## InTaC2 [P63mc]
PET-OMAD-S (machine-learned potential) results
remark: without LO-TO splitting
top zone-centre optical mode: 817 cm⁻¹

## Na4CaCS [P-6m2]
PBEsol results
remark: doubtful
average DOS within approximately ±0.2 eV of the Fermi level: 0.123 states/eV per atom

## Mg2PtGa [F-43m]
SevenNet-0 (machine-learned potential) results
lowest zone-centre optic mode frequency (negative when imaginary): 78.91 cm⁻¹

## 10H-silicon carbide [P3m1]
HSE06@PBE results
theoretical E_g: 2.94 eV
experimental value: SiC (4H, P63mc): band gap 3.26 eV (below 5 K)

## In2CTe [R3m], biaxially strained by +1% in the (0001) plane
PET-MAD-S 1.6 (machine-learned potential) results
mean atomic volume: 25.2 A^3/atom

## YInGa2O6 [P-3m1]
PBE results
hole eff. mass (directional harmonic avg.): 1.957 m_0

## PbCd2S3 [Cmmm]
PET-MAD-S 1.6 (machine-learned potential) results
mean atomic volume: 25.3 A^3/atom

## ScInAlN3 [Imm2], +0.8% uniaxial deformation along [001]
PBEsol results
mean atomic volume: 10.8 A^3/atom

## Zr4MoC5 [R-3m], +2.4% uniaxial deformation along [0001]
r2SCAN results
theoretical E_g: 0.00 eV

## AlIn5As6 [Cm], +2% uniaxial deformation along [010]
PBE+D3(BJ) results
remark: doubtful: so small a gap may close between the k-points
theoretical E_g: 0.02 eV

## PbGeO3 [Cm]
LDA results
remark: doubtful: the gap is so narrow that the bands may be crossed or inverted
theoretical E_g: 0.10 eV
experimental value: PbGeO3 (phase not stated): optical gap 3.94 eV (powder, nanostructure, flower-like microstructures of nanorods 100-300 nm wide, optical absorption edge)

## MoFeAl6 [C2/m], biaxially strained by -2.4% in the (100) plane
EAM (force field) results
remark: doubtful: it relaxed to a cell whose proportions differ from the given one's by over 8%
mean atomic volume: 16.0 A^3/atom

## NaTiSSe [Pmm2]
HSE06 results
max. atomic spin moment m_s: 0.965 μB

## ordered AlP0.5As0.5 [R3m]
PBE results
ΔH_f: -0.55 eV atom⁻¹

## TaMo3S6Se2 [Pm], +2% biaxial strain in the (001) plane
r2SCAN results
remark: doubtful
average DOS within approximately ±0.4 eV of the Fermi level: 0.231 states/eV per atom

## hexagonal GaTe [P63/mmc]
PBE+D3(BJ) results
a: 4.077 Å
cell length c: 16.67 Å
density: 5.464 g/cc
average distance from each atom to its closest neighbor: 2.560 Å
experimental value: a = 4.06, c = 16.96 Å (GaS type); GaTe (monoclinic, C2/m): density 5.44 g/cm³

## NaBiO2 [P4mm]
PBE results
a: 4.143 Å
density: 6.493 g/cc
average distance from each atom to its closest neighbor: 2.247 Å
minimum distance from Na to its nearest neighbors: 2.280 Å
maximum first-shell bond length around sodium: 2.280 Å

## AuPtCd2Pb2 [F222]
SevenNet-l3i5 (machine-learned potential) results
arithmetic mean of the Voigt and Reuss shear moduli: 10.86 GPa
aggregate Young's modulus Y (VRH): 30.47 GPa

## CuAu-ordered Ga0.5Al0.5As
LDA results
theoretical E_g: 0.65 eV

## Sc2SeTe2, 2D sheet
PET-OMAD-S (machine-learned potential) results
ΔH_f: -1.34 eV atom⁻¹

## CdMnTe2 [P4/mmm]
r2SCAN results
remark: not the ground state; doubtful: it includes the strain energy of another functional's geometry
ΔH_f: -0.42 eV atom⁻¹

## ordered HfSe0.75S1.25, 2D sheet, under an in-plane biaxial strain of -1.2%
HSE06@PBE results
theoretical minimum vertical band gap: 1.326 eV

## ordered In0.5Ga0.5P0.5As0.5 [P-4m2], biaxially strained by -0.75% in the (001) plane
GFN1-xTB (tight binding) results
remark: without LO-TO splitting
top zone-centre optical mode: 353 cm⁻¹

## ordered Mg0.4Hg0.6Te [Imm2]
LDA results
hole eff. mass (directional harmonic avg.): 0.085 m_0

## double perovskite Ca2TiSiO6, biaxially strained by +4.5% in the (001) plane
LDA results
theoretical minimum vertical band gap: 2.128 eV

## Nb2Cd3Sb4 [P-43m]
PBEsol results
mean atomic volume: 28.4 A^3/atom

## PbSnO2, sheet, +2% uniaxial strain in its plane, at right angles to a shortest lattice vector, other dimensions held
LDA results
remark: doubtful: the k-points may have missed a band edge, or a crossing of bands
E_vac − E_CBM: 2.52 eV

## MoGeSi [I4mm], -0.75% biaxial strain in the (001) plane
PBEsol results
a: 3.221 Å
cell length c: 8.037 Å
density: 7.834 g/cc
average distance from each atom to its closest neighbor: 2.613 Å
minimum distance from Mo to its nearest neighbors: 2.607 Å
maximum first-shell bond length around molybdenum: 2.749 Å

## CdZn2SSe2 [Cm]
PBE results
mean atomic volume: 24.1 A^3/atom

## SnGeSi4N8 [Pm]
PET-OMAD-S (machine-learned potential) results
remark: without LO-TO splitting
top zone-centre optical mode: 1039 cm⁻¹

## WGeSi [Cm]
r2SCAN results
average DOS within approximately ±0.2 eV of the Fermi level: 0.099 states/eV per atom

## GaAlO3 [Cm], biaxially strained by -2% in the (100) plane
PBE results
elastic strain energy: 7.119 meV/atom
direction-averaged in-plane stress σ_ip (positive for tension): -5.516 GPa